compound & case & functional & remark & result \\
\hline
single In atom adsorbed on Pd(111) & - & transition-state theory on RPBE with PBEsol's prefactor & the same calculation in r2SCAN+rVV10 missed its lab check on barriers; the slab's magnetism may be an artefact & rate per path of hopping in the easiest direction (25 °C) 5.6e+10 s⁻¹ \\
diffusion of the interstitial N along the coincidence interface of Si-terminated NiSi2(111) with Ti-terminated TiN(111) & 7:12 lattice match, 10.9° rotation, strains of -2.8% and -2.8% in TiN & DFT (r2SCAN) & this method missed its lab check; an idealized interface & segregation energy from the same defect in bulk NiSi2 (negative if bound) -2.28 eV \\